## MnRh5Ir2 (I4/mmm)
r2SCAN results
shortest Rh–Ir distance: 2.67 Å
shortest Mn–Rh distance: 2.69 Å

## La₃AsO₆ (#36)
r2SCAN results
shortest As–O distance: 1.79 Å
shortest La–O distance: 2.26 Å

## Mo₂NiPbO₈ (#164)
r2SCAN+U results
shortest Mo–O distance: 1.74 Å
shortest Ni–O distance: 2.04 Å
shortest Pb–O distance: 2.61 Å

## Cr₂YSi₂ (#139)
r2SCAN results
d_NN(Si–Si): 2.39 Å
shortest Cr–Si distance: 2.48 Å
shortest Y–Si distance: 3.06 Å

## BaInSe2 (P21/c)
r2SCAN+rVV10 results
shortest In–Se distance: 2.75 Å
shortest Ba–Se distance: 3.24 Å

## EuScB₂O₆ (#148)
r2SCAN results
shortest B–O distance: 1.38 Å
shortest Sc–O distance: 2.11 Å
shortest Eu–O distance: 2.36 Å

## NiMn(PO4)2 (R3)
r2SCAN+U results
shortest P–O distance: 1.48 Å
shortest Mn–O distance: 1.82 Å
shortest Ni–O distance: 1.96 Å

## Al₂FeTi₆ (#189)
r2SCAN results
shortest Ti–Fe distance: 2.41 Å
shortest Ti–Al distance: 2.76 Å

## Ba2NiPo3O12 (R-3m)
r2SCAN results
shortest Ni–O distance: 1.91 Å
shortest Po–O distance: 2.01 Å
shortest Ba–O distance: 2.93 Å

## K2SrCeF8 (I-4m2)
r2SCAN results
shortest Ce–F distance: 2.29 Å
shortest Sr–F distance: 2.52 Å
shortest K–F distance: 2.63 Å

## LaSBr (#14)
r2SCAN+rVV10 results
shortest La–S distance: 2.84 Å
shortest La–Br distance: 3.06 Å

## ZrTaO4 (P21/c)
r2SCAN results
shortest Ta–O distance: 2.01 Å
shortest Zr–O distance: 2.09 Å

## Zn₂CuSbSe₄ (#121)
r2SCAN+rVV10 results
shortest Cu–Se distance: 2.40 Å
shortest Zn–Se distance: 2.47 Å
shortest Sb–Se distance: 2.77 Å

## Pd₄SbAs (#36)
r2SCAN results
shortest Pd–As distance: 2.47 Å
shortest Pd–Sb distance: 2.64 Å

## CdHg₄As₂I₄ (#4)
r2SCAN+rVV10 results
shortest Hg–As distance: 2.51 Å
shortest Cd–I distance: 2.78 Å

## C₁₁H₁₇ClO₂ (#2)
r2SCAN+rVV10 results
shortest H–O distance: 0.97 Å
shortest C–H distance: 1.08 Å
d_NN(C–C): 1.33 Å
shortest C–Cl distance: 1.76 Å